DFT results

crystal  symmetry  method  average DOS within approximately ±0.2 eV of the Fermi level [states/eV per atom]
In3B2P4Sb  R3m, no. 160  DFT-r2SCAN  0.214